Simulation summary

scalar-relativistic r2SCAN gives the Rh–Ir pair (neutral atoms, isolated) (lowest-lying state found, unrestricted orbitals) a 2M_S at R = 0.4 Å of 4, a 2M_S at R = 0.5 Å of 2, a 2M_S at R = 0.6 Å of 4, a 2M_S at R = 0.8 Å of 2, a 2M_S at R = 0.9 Å of 2 and a 2M_S at R = 1 Å of 2.

PBE0-D3(BJ)//ωB97X-D3(BJ) predicts that the gas-phase dissociation Te(tBu)F → Te(tBu) + F (remark: not checked against measurements) has a dissociation energy at 0 K of 3.52 eV.

optB88-vdW//rev-vdW-DF2 predicts that SiHBr* → SiBr* + H* on the Si-terminated tetragonal WSi$_2$(112) surface (remark: the same calculation in rev-vdW-DF2 missed its lab check; the surface itself rearranges; the barrier may be too low, as DFT didn't follow the whole path) has an energy barrier for the surface reaction from the adsorbed initial state of 0.62 eV.

r2SCAN on r2SCAN+rVV10 geometries predicts that a Cl atom (bonded to Si of the surface) of reacted SiHCl3 (split into Cl2H2OSi (with OH from the slab, with no bond to the surface) and Cl (on Si)) on Si(100)-(2×1) slab with one OH at the same end of every dimer in a row and one H at the opposite end (coverage 0.85 × 10¹⁴ cm⁻²) (remark: other products may be lower) has a Q$_{Bader}$ of Cl (ground state) of -0.76 e, a QTAIM charge of Cl in the presence of the core hole, including the hole's charge of -0.03 e and a gain in QTAIM electron population of the adsorbate due to the core hole (exaggerates the charge transfer) of 0.23.

LDA predicts that polar orthorhombic (Pca21) Hf0.5Zr0.5O2 (stress-free, one quasi-random Hf16Zr16O64 cell, uniform polarization reversal with the polar and spacer layers swapping roles) (remark: not checked against measurements; another path to the same state is lower) has a barrier height for polarization switching of 144.7 meV per formula unit.

PBEsol ΔSCF on r2SCAN+rVV10 geometries gives a Ga atom (bonded to 3 C, and to 3 Mo of the surface) of intact adsorbed GaMe3 on bare Mo(110) (coverage 0.89 per nm²) (remark: not checked against measurements; at best metastable, as a reacted form is lower) a core-level Ga 2p3/2 binding-energy shift (relative to Ga bonded to 3 C in gaseous GaMe3, after adding the adsorbate-free surface's work function) of -2.23 eV.

r2SCAN+rVV10 gives single Mn atom on freestanding 1H-phase MoTe$_2$ monolayer with two Te vacancies on opposite faces at nearest sites (as-landed position, N$_{sheet}$ = 61 with PBC) a highest occupied molecular orbital (HOMO) energy with respect to the vacuum on the atom's side of the sheet of -4.60 eV and a LUMO energy referenced to vacuum at the atom-bearing face of -4.16 eV.

r2SCAN+rVV10 gives wurtzite AlN with Zn on 8.33% of the cation sites and Ge on 8.33% of the cation sites (stress-free, one quasi-random Al40Zn4Ge4N48 cell) an average Born effective charge of N perpendicular to the c axis of -2.53 e and a mean Z*$_{33}$ of N (3 ∥ c) of -2.68 e.

rev-vdW-DF2 gives cyclo[CH(SiCl$_2$)CHCHCHCH]/δ-Ni$_2$Si(100), Ni-terminated (axes b < a < c) (remark: this method missed its lab check) a formation energy ΔE$_f$ with respect to gaseous HCl, SiH$_4$, CH$_4$ and H$_2$ of 1.33 eV.

ωB97M-V/SMD//B3LYP-D4 with no outer waters gives the aqueous species Pb(HO$_2$)(H$_2$O)$_4$⁺ (roughly square pyramidal, singlet, ligand bound by 1 O, protonated at O; ligand, in any protonation state: peroxide) an E$_{HOMO}$ of -9.224 eV, a lowest virtual orbital energy ε$_L$ (possibly a diffuse state) of 0.612 eV, a solvation free energy (continuum model) of -356.3 kJ mol⁻¹ and a molecular dipole moment referenced to the center of mass of 6.77 D.

PBE0-D3(BJ)//ωB97X-D3(BJ) gives the gas-phase dissociative electron attachment e⁻ + NEtMe2 → CH3N(CH2)CH2CH3 + H⁻ (parent molecule: ethyldimethylamine) (remark: not checked against measurements) a thermodynamic threshold energy at 0 K of 3.14 eV.

r2SCAN predicts that interstitial Ir in amorphous Ni$_{50}$Ta$_{50}$ (optimized from starting points in the largest free-volume pockets, avg. over sites) (remark: a learned potential made the glass) has a Q$_B$(Ir) at the TS of the lowest-E$_a$ hop of -1.50 e, a volume assigned to iridium by Bader partitioning at the transition state of the lowest-activation-energy hop of 19.6 Å^3, an atomic magnetic moment of Ir at the saddle of the minimum-barrier hop of 0.0 Bohr magnetons and a NN distance of Ir (saddle point, lowest-barrier hop) of 2.41 Å.

r2SCAN gives a C3≡Si• dangling bond near the Al$_2$O$_3$/4H-SiC(0001) interface (0.9 Å from the Al$_2$O$_3$/4H-SiC(0001) Si-face interface (interface 1), on the 4H-SiC side) (remark: one site in one model; the same calculation in HSE06 failed its lab check) an effective Hubbard correlation energy U of the defect at charge 0 of 0.98 eV.

r2SCAN+rVV10 predicts that a Cl atom (bonded to Ta; Cl-Ta 2.35 Å) of intact adsorbed TaCl5 on a-InGaZnO$_4$ functionalized with OH at 6.9 groups/nm² (coverage 0.86 × 10¹⁴ cm⁻²) (remark: one small patch, and a learned potential made the glass; the surface is metastable, as it has a lower form; at best metastable, as a reacted form is lower; a bond of the surface opens) has a height above the topmost non-hydrogen atom of the adsorbate-free surface of 3.4 Å.

rev-vdW-DF2 predicts that SiHCH3 adsorbed on Ru(0001) (remark: a bond is so stretched that an adsorbate may be little more than its pieces) has a nearest-neighbour Si_ads–Ru_surf distance of 2.38 Å, a nearest-neighbour H_ads–Ru_surf distance of 1.67 Å, a d(C–H) in the adsorbate of 1.10 Å and a d(C–Si) in the adsorbate of 1.87 Å.

r2SCAN predicts that an In atom (bonded to 6 O; to 5 O without the defect; 3.11 Å from the defect) at interstitial H (charge -1; as a hydroxyl; nearest metals Zn at 2.5 Å, Ga at 2.5 Å, In at 2.7 Å, In at 2.8 Å and Ga at 3.0 Å) in amorphous indium gallium zinc oxide with an atomic ratio of In:Ga:Zn = 3:2:1 (remark: not checked against measurements; a learned potential made the glass; metals trap two of the electrons, and in HSE06 such forms are almost never as stable as charge +1; without the cell's charged background, about 0.2 eV higher per unit of positive charge; with the core hole its sign may differ) has an In 1s BE shift (initial state only) vs. mean In BE of the defect-free film of -0.01 eV and an In 1s binding energy shift without final-state effects, relative to the same atom in the absence of the defect of -0.04 eV.